First-principles data

* HfTcRhSn (space group F4̄3m): HSE calculated direct band gap 0.27 eV, calculated Eg (with SOC) 0.25 eV, calculated minimum vertical band gap in the presence of SOC 0.25 eV
* C₁₇H₁₄O₆S (space group P1̄): r2SCAN+rVV10 calculated direct band gap 2.85 eV
* BaAgScS₃ (space group Cmcm): HSE calculated direct band gap 2.38 eV, calculated Eg (with SOC) 2.16 eV
* MnSbO₂(PO₄) (space group Pbcn): HSE calculated direct band gap 3.24 eV, calculated Eg (with SOC) 3.19 eV
* C₁₁H₁₅LaO₁₀ (space group P1̄): HSE calculated direct band gap 4.02 eV, calculated Eg (with SOC) 4.02 eV
* AgMg(SO4)2 (space group C2/m): r²SCAN calculated direct band gap 0.54 eV
* BaErReN₄ (space group P2₁/m): HSE (remark: 4f levels left out) calculated direct band gap 3.23 eV, calculated Eg (with SOC) 3.14 eV, calculated minimum vertical band gap in the presence of SOC 3.21 eV
* RbTiPo2 (space group C2/c): r2SCAN+rVV10 calculated direct band gap 1.03 eV, calculated Eg (with SOC) 0.88 eV
* ordered In₀.₂₅Ga₀.₇₅Te (space group P6₃mc): HSE calculated direct band gap 1.19 eV, calculated Eg (with SOC) 0.80 eV, calculated minimum vertical band gap in the presence of SOC 1.08 eV
* Li3NbS4 (space group I-43m): HSE calculated direct band gap 2.28 eV, calculated Eg (with SOC) 2.24 eV
* CsXeF7 (space group P213): r²SCAN calculated direct band gap 4.04 eV, calculated Eg (with SOC) 3.52 eV
* Y6MoO12 (space group R-3): HSE calculated direct band gap 3.71 eV, calculated Eg (with SOC) 3.64 eV
* K₅U₂O₄F₉ (space group C2/c): HSE calculated direct band gap 5.16 eV, calculated Eg (with SOC) 4.74 eV, calculated minimum vertical band gap in the presence of SOC 4.74 eV
* K2Pa2PuTe6 (space group C2/m): HSE calculated direct band gap 0.45 eV
* Ra2GeF8 (space group C2/m): HSE calculated direct band gap 8.00 eV, calculated Eg (with SOC) 7.88 eV, calculated minimum vertical band gap in the presence of SOC 7.94 eV
* K₃Mg₂ZnF₉ (space group P3̄m1): HSE calculated direct band gap 8.58 eV, calculated Eg (with SOC) 8.51 eV